[LAK with a full core hole on r²SCAN geometries] a-InGaZnO4 (cooling rate 270 K/ps), O atom (neighbours Ga at 1.90 Å (which has 4 O), Zn at 1.97 Å (4 O), In at 2.24 Å (5 O), In at 2.28 Å (6 O)), no defects, quench #8, broadening = 1 eV, energy calibrated to expt. ZnO peak (remark: such values missed their lab check; a learned potential made the glass): X-ray absorption onset E_onset at the O K edge (0.25 Mb criterion) = 532.50 eV, E_centroid (O K-edge XAS, 528–548 eV) = 538.16 eV, position of the 1st of 2 absorption peaks at the O K edge = 534.8 eV, position of the 2nd of 2 oxygen K-edge absorption peaks = 537.9 eV